DFT results

the gas-phase reaction BiH2(OSiMe3) → BiH + SiMe3(OH) | transition-state theory on ωB97M(2)//PBE0-D3(BJ) (remark: not checked against measurements; the products need a change of spin) | common logarithm of the unimolecular rate coefficient in the high-pressure limit (s⁻¹), 200 °C: -4.4 | common logarithm of the unimolecular rate coefficient in the high-pressure limit (s⁻¹), 300 °C: -1.3 | common logarithm of the unimolecular rate coefficient in the high-pressure limit (s⁻¹), 400 °C: 0.9
the gas-phase reaction TiCp2(NMe2)2 → TiCp2H(NMe2) + MeN=CH2 | transition-state theory on r2SCAN-D4//PBE0-D3(BJ) (remark: not checked against measurements) | common logarithm of the unimolecular rate coefficient in the high-pressure limit (s⁻¹), 200 °C: -8.2 | common logarithm of the unimolecular rate coefficient in the high-pressure limit (s⁻¹), 300 °C: -4.6 | common logarithm of the unimolecular rate coefficient in the high-pressure limit (s⁻¹), 400 °C: -2.0
gas-phase reaction B(NEtMe)3 → B(NHMe)(NEtMe)2 + C2H4 | transition-state theory on CCSD(T)//PBE0-D3(BJ) (remark: not checked against measurements) | common logarithm of the unimolecular rate coefficient in the high-pressure limit (s⁻¹), 200 °C: -18.6 | common logarithm of the unimolecular rate coefficient in the high-pressure limit (s⁻¹), 300 °C: -13.0 | common logarithm of the unimolecular rate coefficient in the high-pressure limit (s⁻¹), 400 °C: -9.0
the gas-phase reaction Cd(NMe2)2 → CdH(NMe2) + MeN=CH2 | transition-state theory on ωB97M-V//PBE0-D3(BJ) (remark: not checked against measurements) | common logarithm of the unimolecular rate coefficient in the high-pressure limit (s⁻¹), 200 °C: -6.1 | common logarithm of the unimolecular rate coefficient in the high-pressure limit (s⁻¹), 300 °C: -2.7 | common logarithm of the unimolecular rate coefficient in the high-pressure limit (s⁻¹), 400 °C: -0.3
the gas-phase reaction SiF3(OEt) → SiF3(OH) + C2H4 | transition-state theory on ωB97M-V//PBE0-D3(BJ) (remark: not checked against measurements) | common logarithm of the unimolecular rate coefficient in the high-pressure limit (s⁻¹), 200 °C: -13.4 | common logarithm of the unimolecular rate coefficient in the high-pressure limit (s⁻¹), 300 °C: -8.7 | common logarithm of the unimolecular rate coefficient in the high-pressure limit (s⁻¹), 400 °C: -5.3
gas-phase reaction GeH3(hmds) → GeH2 + SiMe3(NHSiMe3), hmds: bis(trimethylsilyl)amido | transition-state theory on r2SCAN-D4//PBE0-D3(BJ) (remark: not checked against measurements) | common logarithm of the unimolecular rate coefficient in the high-pressure limit (s⁻¹), 200 °C: -9.9 | common logarithm of the unimolecular rate coefficient in the high-pressure limit (s⁻¹), 300 °C: -5.8 | common logarithm of the unimolecular rate coefficient in the high-pressure limit (s⁻¹), 400 °C: -3.0
the gas-phase reaction GeH3(iBu) → GeH4 + Me2C=CH2 | transition-state theory on ωB97M-V//PBE0-D3(BJ) (remark: not checked against measurements) | common logarithm of the unimolecular rate coefficient in the high-pressure limit (s⁻¹), 200 °C: -27.9 | common logarithm of the unimolecular rate coefficient in the high-pressure limit (s⁻¹), 300 °C: -20.7 | common logarithm of the unimolecular rate coefficient in the high-pressure limit (s⁻¹), 400 °C: -15.6
gas-phase reaction ZrCl3(OEt) → ZrCl3(OH) + C2H4 | transition-state theory on ωB97M-V//PBE0-D3(BJ) (remark: not checked against measurements) | common logarithm of the unimolecular rate coefficient in the high-pressure limit (s⁻¹), 200 °C: -14.6 | common logarithm of the unimolecular rate coefficient in the high-pressure limit (s⁻¹), 300 °C: -9.6 | common logarithm of the unimolecular rate coefficient in the high-pressure limit (s⁻¹), 400 °C: -6.1
gas-phase reaction SiH3(iBu) → SiH2 + isobutane | transition-state theory on ωB97M(2)//PBE0-D3(BJ) (remark: not checked against measurements) | common logarithm of the unimolecular rate coefficient in the high-pressure limit (s⁻¹), 200 °C: -19.5 | common logarithm of the unimolecular rate coefficient in the high-pressure limit (s⁻¹), 300 °C: -13.7 | common logarithm of the unimolecular rate coefficient in the high-pressure limit (s⁻¹), 400 °C: -9.6
gas-phase reaction SiH2Cl2 → SiCl2 + H2 | transition-state theory on PBE0-D3(BJ) (remark: not checked against measurements) | common logarithm of the unimolecular rate coefficient in the high-pressure limit (s⁻¹), 200 °C: -19.1 | common logarithm of the unimolecular rate coefficient in the high-pressure limit (s⁻¹), 300 °C: -13.3 | common logarithm of the unimolecular rate coefficient in the high-pressure limit (s⁻¹), 400 °C: -9.3
gas-phase reaction In(vinyl)Cl2 → InHCl2 + C2H2 | transition-state theory on ωB97M(2)//PBE0-D3(BJ) (remark: not checked against measurements) | common logarithm of the unimolecular rate coefficient in the high-pressure limit (s⁻¹), 200 °C: -15.4 | common logarithm of the unimolecular rate coefficient in the high-pressure limit (s⁻¹), 300 °C: -10.3 | common logarithm of the unimolecular rate coefficient in the high-pressure limit (s⁻¹), 400 °C: -6.7
the gas-phase reaction Zn(OEt)2 → ZnH(OEt) + MeCHO | transition-state theory on CCSD(T)//PBE0-D3(BJ) (remark: not checked against measurements) | common logarithm of the unimolecular rate coefficient in the high-pressure limit (s⁻¹), 200 °C: -3.1 | common logarithm of the unimolecular rate coefficient in the high-pressure limit (s⁻¹), 300 °C: -0.2 | common logarithm of the unimolecular rate coefficient in the high-pressure limit (s⁻¹), 400 °C: 1.8
gas-phase reaction Ti(NMe2)3(OEt) → Ti(NMe2)3(OH) + C2H4 | transition-state theory on r2SCAN-D4//PBE0-D3(BJ) (remark: not checked against measurements) | common logarithm of the unimolecular rate coefficient in the high-pressure limit (s⁻¹), 200 °C: -15.1 | common logarithm of the unimolecular rate coefficient in the high-pressure limit (s⁻¹), 300 °C: -10.1 | common logarithm of the unimolecular rate coefficient in the high-pressure limit (s⁻¹), 400 °C: -6.5
gas-phase reaction Ta(NEtMe)5 → Ta(NHMe)(NEtMe)4 + C2H4 | transition-state theory on r2SCAN-D4//PBE0-D3(BJ) (remark: not checked against measurements) | common logarithm of the unimolecular rate coefficient in the high-pressure limit (s⁻¹), 200 °C: -15.3 | common logarithm of the unimolecular rate coefficient in the high-pressure limit (s⁻¹), 300 °C: -10.3 | common logarithm of the unimolecular rate coefficient in the high-pressure limit (s⁻¹), 400 °C: -6.8
the gas-phase reaction Hf(NiPr2)4 → HfH(NiPr2)3 + iPrN=CMe2 | transition-state theory on PBE0-D3(BJ)//ωB97M-V (remark: not checked against measurements) | common logarithm of the unimolecular rate coefficient in the high-pressure limit (s⁻¹), 200 °C: -6.0 | common logarithm of the unimolecular rate coefficient in the high-pressure limit (s⁻¹), 300 °C: -2.7 | common logarithm of the unimolecular rate coefficient in the high-pressure limit (s⁻¹), 400 °C: -0.4
gas-phase reaction TaCl4(NMe2) → TaHCl4 + MeN=CH2 | transition-state theory on r2SCAN-D4//PBE0-D3(BJ) (remark: not checked against measurements; the saddle lies below the separated products) | common logarithm of the unimolecular rate coefficient in the high-pressure limit (s⁻¹), 200 °C: -7.5 | common logarithm of the unimolecular rate coefficient in the high-pressure limit (s⁻¹), 300 °C: -3.9 | common logarithm of the unimolecular rate coefficient in the high-pressure limit (s⁻¹), 400 °C: -1.4
gas-phase reaction BH2F → BH + HF | transition-state theory on PBE0-D3(BJ) (remark: not checked against measurements; the saddle lies below the separated products) | common logarithm of the unimolecular rate coefficient in the high-pressure limit (s⁻¹), 200 °C: -39.1 | common logarithm of the unimolecular rate coefficient in the high-pressure limit (s⁻¹), 300 °C: -29.7 | common logarithm of the unimolecular rate coefficient in the high-pressure limit (s⁻¹), 400 °C: -23.1
gas-phase reaction Hf(OMe)3(OEt) → Hf(OH)(OMe)3 + C2H4 | transition-state theory on ωB97M-V//PBE0-D3(BJ) (remark: not checked against measurements) | common logarithm of the unimolecular rate coefficient in the high-pressure limit (s⁻¹), 200 °C: -16.9 | common logarithm of the unimolecular rate coefficient in the high-pressure limit (s⁻¹), 300 °C: -11.5 | common logarithm of the unimolecular rate coefficient in the high-pressure limit (s⁻¹), 400 °C: -7.7
gas-phase reaction AsH2(NMe2) → AsH + HNMe2 | transition-state theory on ωB97M(2)//PBE0-D3(BJ) (remark: not checked against measurements; the products need a change of spin) | common logarithm of the unimolecular rate coefficient in the high-pressure limit (s⁻¹), 200 °C: -6.6 | common logarithm of the unimolecular rate coefficient in the high-pressure limit (s⁻¹), 300 °C: -3.1 | common logarithm of the unimolecular rate coefficient in the high-pressure limit (s⁻¹), 400 °C: -0.7
gas-phase reaction ZnH(OH) → Zn + H2O | transition-state theory on ωB97M-V//PBE0-D3(BJ) (remark: not checked against measurements; the program warned about an electronic state) | common logarithm of the unimolecular rate coefficient in the high-pressure limit (s⁻¹), 200 °C: -17.4 | common logarithm of the unimolecular rate coefficient in the high-pressure limit (s⁻¹), 300 °C: -11.9 | common logarithm of the unimolecular rate coefficient in the high-pressure limit (s⁻¹), 400 °C: -8.0
gas-phase reaction SbH2(OtBu) → SbH + tBuOH | transition-state theory on ωB97M(2)//PBE0-D3(BJ) (remark: not checked against measurements; the products need a change of spin) | common logarithm of the unimolecular rate coefficient in the high-pressure limit (s⁻¹), 200 °C: -8.0 | common logarithm of the unimolecular rate coefficient in the high-pressure limit (s⁻¹), 300 °C: -4.3 | common logarithm of the unimolecular rate coefficient in the high-pressure limit (s⁻¹), 400 °C: -1.6
gas-phase reaction SnH3(NEtMe) → SnH2 + HNEtMe | transition-state theory on r2SCAN-D4//PBE0-D3(BJ) (remark: not checked against measurements) | common logarithm of the unimolecular rate coefficient in the high-pressure limit (s⁻¹), 200 °C: -4.7 | common logarithm of the unimolecular rate coefficient in the high-pressure limit (s⁻¹), 300 °C: -1.6 | common logarithm of the unimolecular rate coefficient in the high-pressure limit (s⁻¹), 400 °C: 0.6
gas-phase reaction GaMe2(NHEt) → GaHMe2 + HN=CHMe | transition-state theory on ωB97M(2)//PBE0-D3(BJ) (remark: not checked against measurements) | common logarithm of the unimolecular rate coefficient in the high-pressure limit (s⁻¹), 200 °C: -4.4 | common logarithm of the unimolecular rate coefficient in the high-pressure limit (s⁻¹), 300 °C: -1.3 | common logarithm of the unimolecular rate coefficient in the high-pressure limit (s⁻¹), 400 °C: 0.8
gas-phase reaction Zr(NiPr2)(OMe)3 → ZrH(OMe)3 + iPrN=CMe2 | transition-state theory on r2SCAN-D4//PBE0-D3(BJ) (remark: not checked against measurements; the saddle lies below the separated products) | common logarithm of the unimolecular rate coefficient in the high-pressure limit (s⁻¹), 200 °C: -4.1 | common logarithm of the unimolecular rate coefficient in the high-pressure limit (s⁻¹), 300 °C: -1.2 | common logarithm of the unimolecular rate coefficient in the high-pressure limit (s⁻¹), 400 °C: 0.9